| formula | space group | method | enthalpy of formation [eV atom⁻¹] |
|---|---|---|---|
| HfTiC (hafnium titanium carbide) | Pmn2_1, #31 | HSE06 | -0.71 |